At the r²SCAN on HSE06 geometries level, a C substitutional on Si next to a P substitutional on Si in β-Si3N4 (charge 0, spin 1/2, about C1 symmetry, nucleus: N with 1 C at 1.44 Å and 2 Si at 1.75 to 1.76 Å, 1.44 Å from the atom with the most spin) (remark: in a test radical the isotropic part was over 25% off the all-electron value) shows an isotropic hyperfine parameter A_iso of ¹⁴N of -0.31 MHz and an axial part b of the ¹⁴N hyperfine interaction (A∥ = a_iso + 2b) of 3.00 MHz. At the DD-PBE0 on HSE06 geometries level, an Al-on-N antisite in w-AlN (charge +1, spin 3/2, about C3v symmetry, nucleus: N with 4 Al at 1.85 to 1.90 Å, 3.46 Å from the atom with the most spin, mean of 3 alike) shows an isotropic hyperfine parameter A_iso of ¹⁴N of 3.30 MHz, an axial part b of the ¹⁴N hyperfine interaction (A∥ = a_iso + 2b) of 0.68 MHz, a quadrupolar coupling constant CQ for nitrogen-14 of 0.31 MHz and a local spin population from Voronoi analysis of 0.040 electrons. At the r²SCAN on HSE06 geometries level, an O substitutional on N next to a Ga vacancy in wurtzite GaN [P63mc, No. 186] (charge 0, spin 1, about Cs symmetry, nucleus: N with 3 Ga at 1.92 to 1.93 Å, with the most spin, mean of 2 alike) (remark: the ground state is unsure; in a test radical the isotropic part was over 25% off the all-electron value) shows an isotropic hyperfine parameter A_iso of ¹⁴N of 29.1 MHz and an axial part b of the ¹⁴N hyperfine interaction (A∥ = a_iso + 2b) of 18.0 MHz. At the DD-PBE0 on HSE06 geometries level, a Zn substitutional on Si in Si2N2O [Cmc21, No. 36] (charge -1, spin 1/2, about C1 symmetry, nucleus: N with 3 Si at 1.72 to 1.73 Å, 2.72 Å from the atom with the most spin) shows an isotropic hyperfine parameter A_iso of ¹⁴N of 2.57 MHz, an axial part b of the ¹⁴N hyperfine interaction (A∥ = a_iso + 2b) of 2.43 MHz, a quadrupolar coupling constant CQ for nitrogen-14 of -1.96 MHz and a local spin population from Voronoi analysis of 0.040 electrons.